formula; case; functional; free energy of the step from OH to O [eV]; free energy of adsorbed OH [eV]
orthorhombic BaTiO3; face: (1 0 0); r²SCAN; 2.37; 0.98